Computed values

MgTiO(BO₃) (space group P2₁/c, No. 14) was studied in r²SCAN+U, where its me* equals 5.50 m_0.
ZnCr2SnO6 (space group R3) was studied in r²SCAN+U, where its me* equals 1.70 m_0.
C₅H₄LiNO₃S (space group P1̄, No. 2) was studied in r²SCAN+rVV10, where its me* equals 16.00 m_0.
C12H14CoN4O5Se2 (space group P-1) was studied in r²SCAN+rVV10, where its me* equals 7.90 m_0.
Within r²SCAN, Ruddlesden–Popper Li₂SrTa₂O₇ (space group I4/mmm, No. 139) is found to have a me* of 0.46 m_0.
NaVO(AsO₄) (space group P2₁/c, No. 14) was studied in r²SCAN+U, where its me* equals 3.70 m_0.
Within r²SCAN, Ba₂TiVS₆ (space group P3̄m1, No. 164) is found to have a me* of 2.70 m_0.
Cs₂CrBr₂Cl₂ (space group Cmce, No. 64) was studied in r²SCAN+U+rVV10, where its me* equals 3.10 m_0.
K₃ClF₂ (space group Immm, No. 71) was studied in r²SCAN+rVV10, where its me* equals 0.53 m_0.
murdochite-type Ni₆MnO₈ was studied in r²SCAN+U, where its me* equals 1.20 m_0.
Within r²SCAN, Ba₂Cu₂TeSeF₂ (space group P4mm, No. 99) is found to have a me* of 0.39 m_0.
LiIn3F6 (space group Fm-3m) was studied in r²SCAN, where its me* equals 0.54 m_0.